A surface Mo atom (bonded to 10 Mo, and to Si of the adsorbate; level with the adsorbate-free surface's top heavy atom) beside reacted SiMeCl3 (split into CH3Si (on Mo) and 3 × Cl (on Mo)) on bare Mo(110) (coverage 0.89 per nm²) was studied in PBEsol ΔSCF on r2SCAN+rVV10 geometries (remark: its lab check passed, but had no case like this; other products may be lower), where its Mo 3d5/2 binding energy (referenced to the Fermi level, calibrated to one measured line) equals 227.59 eV and its Mo 3d5/2 CLS relative to the substrate component equals -0.30 eV.